First-principles data

We ran r²SCAN+rVV10 on tetragonal Zr₂InBi₂ in P4/mbm, #127 and found that its absorptive part ε2 of the interband dielectric function averaged from 800 to 2500 nm is 27. When orthorhombic Rb₂GaAlTe₄ in Fddd, #70 is calculated with r²SCAN+rVV10, the E_hull is 47 meV atom⁻¹, the atomization energy per atom is 3.17 eV per atom, the D_calc is 4.24 g/cm3 and the DFT+SOC formation energy is -0.854 eV per atom. When trigonal uranium(IV) phosphite in P-3m1, #164 is calculated with r²SCAN+rVV10, the average Bader volume of U is 17.5 Å^3, the average Bader volume of H is 9.9 Å^3, the average Bader volume of P is 3.6 Å^3 and the average Bader volume of O is 17.4 Å^3. We ran r²SCAN+U on tetragonal MnCrNbO₆ in P4₂nm, #102 and found that its Pugh's ratio B/G is 2.02, its speed of sound (longitudinal) is 8.53 km/s, its speed of sound (transverse waves) is 4.66 km/s, its average elastic wave velocity vm is 5.19 km/s, its Debye temperature (ΘD) is 710 K and its amorphous limit of the lattice thermal conductivity is 2.1 W/mK. We ran DFT-r2SCAN on tetragonal La₂Ir₄AuAs₃ in P-4m2, #115 and found that its absorptive part of the interband relative permittivity at 0.5 eV is 25, its absorptive part of the interband relative permittivity at 0.75 eV is 27, its absorptive part of the interband relative permittivity at 1 eV is 24, its absorptive part of the interband relative permittivity at 1.25 eV is 28, its absorptive part of the interband relative permittivity at 1.5 eV is 25 and its absorptive part of the interband relative permittivity at 2 eV is 19. We ran DFT-r2SCAN on TiCrAlC in P63mc and found that its largest on-site spin moment (sphere-integrated) is 1.30 Bohr magnetons and its energy difference E_non-AM − EAM between the most stable non-altermagnetic and altermagnetic orders is -27 meV per magnetic atom. We ran DFT-r2SCAN on Y3Cu7Zn2 in R-3m and found that its bare Drude plasma energy is 4.09 eV, its lowest bare plasma energy over all polarisations is 3.78 eV, its position of the lowest plasmon resonance is 12.20 eV, its plasmonic quality factor −ε1/ε2 at 633 nm is 0.97, its αs (opaque sample) is 31 % and its visible light transmittance of a 10 nm film is 34 %. We ran DFT-r2SCAN on tetragonal MgTiIrIn in P4mm, #99 and found that its number of 5p electrons per indium atom in filled states is 2.7 and its occupied In 5p band center relative to the Fermi level is -3.22 eV. When hexagonal MgAuIn in P-62m, #189 is calculated with DFT-r2SCAN, the average Bader volume of Mg is 6.7 Å^3, the average Bader volume of Au is 30.9 Å^3 and the average Bader volume of In is 23.0 Å^3. We ran r²SCAN+rVV10 on triclinic S₄Br₂O₁₅ in P1, #1 and found that its E_hull is 37 meV atom⁻¹, its atomization energy per atom is 3.62 eV per atom and its D_calc is 3.06 g/cm3. We ran r²SCAN+rVV10 on monoclinic Sb₄Se₃SI₄ in Pm, #6 and found that its number of 5s electrons per antimony atom in filled states is 1.9, its occupied Sb 5s band center relative to the valence band maximum is -8.05 eV, its number of 5p electrons per antimony atom in filled states is 2.5, its number of 4p electrons per selenium atom in filled states is 4.4, its occupied Se 4p band center relative to the valence band maximum is -2.41 eV and its number of 3p electrons per sulfur atom in filled states is 4.5. We ran DFT-r2SCAN on CsCaAlF6 in Imma and found that its energy separation between the two highest valence bands is 0.00 eV. We ran DFT-r2SCAN on Mg9ZnGa2 in P4/mmm and found that its volume-normalized absorption cross section of a small nanosphere in water (400–700 nm) is 7.6 μm²/μm³ and its volume-normalized absorption cross section of a small nanosphere in water (700–1350 nm) is 1.7 μm²/μm³. When tetragonal SrNiRuAs₂ in I-4m2, #119 is calculated with DFT-r2SCAN, the number of 3d electrons per nickel atom in filled states is 8.9, the occupied Ni 3d band center relative to the Fermi level is -2.36 eV, the number of 4d electrons per ruthenium atom in filled states is 7.4, the occupied Ru 4d band center relative to the Fermi level is -2.95 eV, the number of 4s electrons per arsenic atom in filled states is 1.7 and the occupied As 4s band center relative to the Fermi level is -12.00 eV. We ran DFT-r2SCAN on Ca3Th2HfP6 in C2/m and found that its calculated electronic band gap is 0.34 eV. When Ca2NiN2 in I4/mmm is calculated with DFT-HSE06, the calculated electronic band gap is 2.42 eV.